Simulation summary

Task: estimate the PET-OMAD-S+D3(BJ) (machine-learned potential) result for AlLa3S6 [P3m1].
Answer: formation energy from the elements -1.68 eV atom⁻¹